Si(100)-(2×1), with one NH2 and one H on each dimer, and every NH2 on the same side of the row versus amorphous SiO2 with 4.1 OH per nm², initial uptake of tricarbonyl(trimethylenemethane)ruthenium with no inhibitor, precursor at 10 Pa | transition-state theory on HSE06-D3(BJ)//r2SCAN+rVV10 (no better than guessing on published processes) (remark: r2SCAN+rVV10 missed its lab check on sticking probabilities; first steps on ideal surfaces, not a film's selectivity; one patch of a glass that a learned potential made; the limits are for a further step that takes 1 s or no time; the reference surface relaxed to a lower form; the slab has a lower form; this approach missed its lab check on selectivity) | log10 uptake-rate ratio of nitrided Si to SiO₂, lower limit, at 150 °C -11.2 | log10 uptake-rate ratio of nitrided Si to SiO₂, lower limit, at 250 °C -9.5 | log10 uptake-rate ratio of nitrided Si to SiO₂, lower limit, at 350 °C -7.7 | upper limit of log10(R_nitrided Si/R_SiO₂) at 150 °C -6.1 | upper limit of log10(R_nitrided Si/R_SiO₂) at 250 °C -2.8 | upper limit of log10(R_nitrided Si/R_SiO₂) at 350 °C -0.2